Computed values

| crystal | case | method | remark | result |
|---|---|---|---|---|
| RhCp(CO)2 adsorbed on Rh(211) | - | rev-vdW-DF2 | a bond is so stretched that an adsorbate may be little more than its pieces | zero-point energy change on adsorption -0.1 eV; net Bader charge on the adsorbate -0.45 e; work function change on adsorption (one adsorbate per 1.78 nm²) -0.03 eV; highest harmonic wavenumber of the adsorbate 3109 cm-1 |
| adsorbed SiCl4 on Ir(111) | - | rev-vdW-DF2 | - | zero-point energy change on adsorption 0.02 eV; net Bader charge on the adsorbate 0.01 e; work function change on adsorption (one adsorbate per 1.03 nm²) -0.46 eV; highest harmonic wavenumber of the adsorbate 594 cm-1 |
| adsorbed BHF2 on Mo(321) | - | rev-vdW-DF2 | - | zero-point energy change on adsorption -0.03 eV; net Bader charge on the adsorbate -0.77 e; work function change on adsorption (one adsorbate per 1.11 nm²) 0.17 eV; highest harmonic wavenumber of the adsorbate 1538 cm-1 |
| adsorbed WOI on W(110) | - | rev-vdW-DF2 | - | zero-point energy change on adsorption 0.04 eV; net Bader charge on the adsorbate -0.79 e; work function change on adsorption (one adsorbate per 1.14 nm²) -0.26 eV; highest harmonic wavenumber of the adsorbate 662 cm-1 |
| adsorbed H2O2 on Ni(111) | - | rev-vdW-DF2 | - | zero-point energy change on adsorption 0.01 eV; net Bader charge on the adsorbate -0.06 e; work function change on adsorption (one adsorbate per 0.85 nm²) 0.00 eV; highest harmonic wavenumber of the adsorbate 3493 cm-1 |
| Al(CH3CH(CH2)CH3)2Cp adsorbate on the (110) face of NiAl terminated by aluminum and nickel | - | rev-vdW-DF2 | some starts fell apart, so it may be short-lived | zero-point energy change on adsorption -0.05 eV; net Bader charge on the adsorbate -0.10 e; work function change on adsorption (one adsorbate per 1.64 nm²) -0.38 eV; highest harmonic wavenumber of the adsorbate 3136 cm-1 |
| CH3F on the Al/Co-terminated (110) surface of CoAl | - | rev-vdW-DF2 | - | zero-point energy change on adsorption 0.02 eV; net Bader charge on the adsorbate -0.07 e; work function change on adsorption (one adsorbate per 0.91 nm²) -0.62 eV; highest harmonic wavenumber of the adsorbate 3057 cm-1 |
| Ru(CH3)Cp(CO)2 adsorbed on Ru(0001) | - | rev-vdW-DF2 | - | zero-point energy change on adsorption -0.05 eV; net Bader charge on the adsorbate -0.86 e; work function change on adsorption (one adsorbate per 1.59 nm²) -0.79 eV; highest harmonic wavenumber of the adsorbate 3162 cm-1 |
| CH3C(O)CHCCH2 on the Al/Ir-terminated (110) surface of IrAl | - | rev-vdW-DF2 | - | zero-point energy change on adsorption 0.08 eV; net Bader charge on the adsorbate -0.84 e; work function change on adsorption (one adsorbate per 1.02 nm²) -0.86 eV; highest harmonic wavenumber of the adsorbate 3054 cm-1 |
| SiCl3N(CH3)2 adsorbed on Mo/Si-terminated tetragonal MoSi2(110) | - | rev-vdW-DF2 | - | zero-point energy change on adsorption -0.01 eV; net Bader charge on the adsorbate -0.85 e; work function change on adsorption (one adsorbate per 1.25 nm²) 0.24 eV; highest harmonic wavenumber of the adsorbate 3013 cm-1 |
| Co(tmeda)Cl2 adsorbed on Si-terminated CoSi2(111) | tmeda: tetramethylethylenediamine | rev-vdW-DF2 | some starts fell apart, so it may be short-lived | zero-point energy change on adsorption -0.03 eV; net Bader charge on the adsorbate -0.64 e; work function change on adsorption (one adsorbate per 1.49 nm²) -0.87 eV; highest harmonic wavenumber of the adsorbate 3062 cm-1 |
| Si-terminated C49-TiSi2(021) slab (cell edges a < c < b) with adsorbed HCl | - | rev-vdW-DF2 | - | zero-point energy change on adsorption 0.02 eV; net Bader charge on the adsorbate -0.10 e; work function change on adsorption (one adsorbate per 1.36 nm²) 0.31 eV; highest harmonic wavenumber of the adsorbate 2332 cm-1 |
| SiBr3I adsorbate on TaSi2(10-12), Si-terminated | - | rev-vdW-DF2 | - | zero-point energy change on adsorption 0.01 eV; net Bader charge on the adsorbate -0.11 e; work function change on adsorption (one adsorbate per 1.53 nm²) -0.24 eV; highest harmonic wavenumber of the adsorbate 452 cm-1 |
| SiH2I2/TiSi(210) (Si termination, lattice parameters b < c < a) | - | rev-vdW-DF2 | some starts fell apart, so it may be short-lived | zero-point energy change on adsorption -0.02 eV; net Bader charge on the adsorbate -0.86 e; work function change on adsorption (one adsorbate per 0.97 nm²) 0.17 eV; highest harmonic wavenumber of the adsorbate 2129 cm-1 |
| AlCpI2 adsorbed on Al-terminated θ-CuAl2(001) | - | rev-vdW-DF2 | an adsorbate has partly split | zero-point energy change on adsorption -0.02 eV; net Bader charge on the adsorbate -1.22 e; work function change on adsorption (one adsorbate per 1.46 nm²) 0.07 eV; highest harmonic wavenumber of the adsorbate 3155 cm-1 |